DD-r²SCANH with spin-orbit coupling predicts that Mg2GeO4 [Fd-3m] has a calculated band gap of 7.34 eV. In the lab, Mg2GeO4 (spinel, Fd-3m) shows an optical gap of 5.1 eV (film, spectroscopic ellipsometry).
r²SCAN+rVV10 predicts that Sr3GeO [Pnma] has an electrons' distance to the next band at their edge of 0.07 eV, a holes' least distance to the next band, among the states near their edge of 0.00 eV, a hole mass in the lightest direction of 0.26 mₑ, a hole mass in the heaviest direction of 0.28 mₑ, a distance from the holes' edge to the other spin's of 0.00 eV and a holes' distance to the next band at their edge of 0.02 eV.
r²SCAN gives Y3RuO7 [C222_1] (remark: without scattering by spins) a lattice thermal conductivity along a at 300 K by the Boltzmann equation in r2SCAN of 1.92 W/(m K), a lattice thermal conductivity along b at 300 K by the Boltzmann equation in r2SCAN of 1.87 W/(m K), a lattice thermal conductivity along c at 300 K by the Boltzmann equation in r2SCAN of 3.07 W/(m K), a mean lattice thermal conductivity with one isotope of each element at 300 K by the Boltzmann equation in r2SCAN of 2.29 W/(m K) and a lattice thermal conductivity in its best direction at 300 K by the Boltzmann equation in r2SCAN of 3.07 W/(m K).
r²SCAN gives Sc3NbO [Pm-3m] a density of 4.66 g/cm³, an energy above competing phases of 127 meV/atom, a cohesive energy of 5.43 eV/atom and a states at Fermi level of 0.88 per eV per atom.